First-principles data

PET-OMAD-S (machine-learned potential) predicts that MgGeN2 (magnesium germanium nitride) in R-3m, rhombohedral has an incompressibility of 193 GPa. MACE-MPA-0 (machine-learned potential) gives Sr2PtPd3 in R-3m, rhombohedral an incompressibility of 76 GPa. MACE-MPA-0 (machine-learned potential) predicts that SrPbMgO2ICl in Cm has an incompressibility of 27 GPa. HSE06 hybrid DFT gives Zr3C2N in P-3m1, trigonal an incompressibility of 249 GPa. EAM (force field) gives MoAu3 in R-3m, rhombohedral an incompressibility of 151 GPa. GGA-PBEsol predicts that TaMo2WN4 in Amm2, orthorhombic has an incompressibility of 376 GPa. SevenNet-0+D3(BJ) (machine-learned potential) predicts that HgHfF6 in R-3, rhombohedral (remark: doubtful: it relaxed to a cell whose proportions differ from the given one's by over 8%) has an incompressibility of 16 GPa. PET-OMat-S (machine-learned potential) predicts that Y2CuIn in Fm-3m, cubic has an incompressibility of 62 GPa.